Within GGA-PBEsol, an ultrathin sheet of MoS3SeW (remark: doubtful) is found to have an ionization energy of 5.9 eV.

A neutral zinc vacancy in trigonal CaHSbZn in No. 156 (36-atom cell, μi = μi(pure element)) was studied in DFT-LDA, where its formation enthalpy equals 1.8 eV.

Within HSE, a neutral Mo vacancy in MoGeO4 in I41md (24-atom cell) is found to have a density of states within about 0.4 eV of the Fermi energy of 0.001 states/eV per atom, a total spin magnetic moment of the cell of 2 μB and a maximum local spin moment of 0.620 μB.

orthorhombic AgCsSe3U in No. 63 was studied in DFT-LDA, where its density of states within about 0.4 eV of the Fermi energy equals 1.120 states/eV per atom, its degree of spin polarisation around EF equals 98.70 % and its maximum local spin moment equals 1.913 μB.

A neutral tantalum vacancy in trigonal K3O9Ta2Ti in No. 164 (30-atom supercell) was studied in r²SCAN (remark: doubtful: the cell, or its vacuum, may be too small for this result), where its average outward displacement of the defect's nearest neighbors equals 0.234 Å and its maximum host-atom displacement equals 0.706 Å.

the (010) monoclinic AlBiTe3 surface in No. 11 (12.4 Å thick film) was studied in HSE, where its calculated energy band gap equals 1.5 eV.

Cadmium substituting for iron in rhombohedral C2FeMgO6 in No. 148 (on 1 of 4 sublattice sites) was studied in r²SCAN, where its density of states within about 0.4 eV of the Fermi energy equals 0.022 states/eV per atom, its degree of spin polarisation around EF equals -100 %, its total spin magnetic moment of the cell equals 12 μB and its maximum local spin moment equals 3.598 μB.

A neutral zirconium vacancy in hexagonal Ga3PtZr2 in No. 194 (36-atom cell, μi = μi(pure element)) was studied in HSE (remark: doubtful: it includes the strain energy of another functional's geometry), where its formation enthalpy equals 2.1 eV.

Within HSE, triclinic Ca3RhSr in No. 2 is found to have a density of states within about 0.2 eV of the Fermi energy of 0.517 states/eV per atom.

Within GGA-PBEsol, orthorhombic Ge2Ni3 in No. 51 is found to have a frequency of the lowest Γ-point optical mode (negative values denote imaginary frequencies) of 61.83 cm^-1.

Within r²SCAN, the (110) tetragonal CrRu2Zn surface in No. 123 (4.1 Å thick film) is found to have a density of states within about 0.2 eV of the Fermi energy of 0.896 states/eV per atom.

Phosphorus substituting for nitrogen (next to 1 Al, 4 Sc and 1 Y) in orthorhombic AlN4Sc2Y in No. 65 (on 1 of 16 sublattice sites) was studied in DSH, where its calculated widest band gap in the vicinity of the Fermi level equals 1.046 eV and its calculated electronic gap between occupied and empty levels equals 1.046 eV.

Within GGA-PBEsol, trigonal Ba2H2S in No. 164 is found to have an elastic Debye temperature θD of 249.5 K.

A (111) film of IrRh3 (about 11 Å thick, with Sb for the outermost Ir) was studied in r²SCAN, where its vacuum work function equals 4.7 eV.

Bismuth substituting for selenium (4-fold site) in tetragonal NaSe2 in No. 122 (on 1 of 32 sublattice sites) was studied in vdW-DF3-opt2 (remark: doubtful: it includes the strain energy of another functional's geometry), where its energy of substitution equals 0.9 eV.

Within SG4, trigonal CoIrO6Sr in No. 149 is found to have a density of states within about 0.2 eV of the Fermi energy of 0.817 states/eV per atom, a G_VRH of 40.87 GPa, a Hill-averaged Young's modulus of 108.2 GPa, a second-order elastic constant C11 of 224.5 GPa, a second-order elastic constant C12 of 124.6 GPa and a second-order elastic constant C13 of 56.79 GPa.